DFT results

Formula, Space group, Case, Functional, Remark, Result
Cu6AuZn2, C2/m, -, r2SCAN, -, EFG Vzz (Au) -8.38 ×10²¹ V/m²; quadrupole asymmetry parameter for gold 0.71; Au quadrupolar coupling magnitude 111 MHz; max. NQR freq. (Au) 59.9 MHz; quadrupole asymmetry parameter for zinc 0.13
Hf7ZrO16, P1, "N on O's site, site 1a at 0.68 0.43 0.3, in the growth that favours it most", r²SCAN with HSE06 band edges, further charges may be stable, defect formation energy E^f for a mid-gap Fermi level 1.13 eV
Ba8NiPd2 intermetallic, "C2/m, #12", -, r²SCAN+rVV10, -, EFG Vzz (Ni) -2.73 ×10²¹ V/m²; quadrupole asymmetry parameter for nickel 0.46; Ni quadrupolar coupling magnitude 10.7 MHz; max. NQR freq. (Ni) 5.53 MHz; EFG Vzz (Pd) 7.31 ×10²¹ V/m²; quadrupole asymmetry parameter for palladium 0.38
YIrSi2 (yttrium iridium silicide), "Cmcm, #63", -, r2SCAN, -, EFG Vzz (Ir) 4.73 ×10²¹ V/m²; quadrupole asymmetry parameter for iridium 0.32; Ir quadrupolar coupling magnitude 93.2 MHz; max. NQR freq. (Ir) 47.4 MHz
MoNiP2, P63/mmc, electrons, HSE06+SOC, -, maximum S²σ/τ at 300 K 0.13 ×10¹⁰ W/(m K² s); maximum S²σ/τ at 600 K 0.83 ×10¹⁰ W/(m K² s); maximum S²σ/τ at 900 K 2.1 ×10¹⁰ W/(m K² s)
Ru3Pt2 intermetallic, "C2/m, #12", -, r2SCAN, -, EFG Vzz (Pt) 0.71 ×10²¹ V/m²; quadrupole asymmetry parameter for platinum 0.36
tetradymite-type Sb2SeTe2, -, p-type conduction, HSE06+SOC, -, thermopower at 900 K for a doping level of 1e+18 cm⁻³ 25 μV/K
NaAuIn2, Cmcm, 197Au Mössbauer spectrum, r2SCAN, -, Mössbauer quadrupole splitting of gold 1.65 mm/s; EFG Vzz (Au) 15.6 ×10²¹ V/m²; quadrupole asymmetry parameter for gold 0.01
K2CuZnF6, P4/mbm, -, r²SCAN+U, -, closest Cu–F contact distance 1.88 Å; closest Zn–F contact distance 2.01 Å; closest K–F contact distance 2.84 Å
TiNi4Pt intermetallic, "P6/mmm, #191", -, r²SCAN+SOC, -, MAE/V -0.18 MJ/m³; magnetic anisotropy ΔE -0.021 meV per magnetic atom
RbCrTe2 (rubidium chromium telluride), "R3m, #160", -, r²SCAN+SOC, -, MAE/V 0.22 MJ/m³; magnetic anisotropy ΔE 0.17 meV per magnetic atom; magnetocrystalline anisotropy field μ₀H_A 2.0 T; magnetic hardness parameter κ 1.85; upper bound on (BH)_max 16 kJ/m³
zircon GdVO4(100) on orthorhombic Cd2GeAs4(100), -, -, r²SCAN+rVV10 with HSE06 band edges, 4f levels left out, valence band step from Cd2GeAs4 to GdVO4 -3.48 eV; conduction band step from Cd2GeAs4 to GdVO4 0.25 eV